RhZrMg in P4/nmm, #129 by r²SCAN+rVV10 → mean atomic volume 18.0 Å³/atom
BAl4PSb4 in R3m, #160 by r²SCAN+SOC → mean atomic volume 25.3 Å³/atom
OsHBr6 in C2/m, #12, at 8 GPa by rVV10 → mean atomic volume 21.2 Å³/atom
Au2ScBa in P4/mmm, #123 by GGA-PBEsol → mean atomic volume 23.5 Å³/atom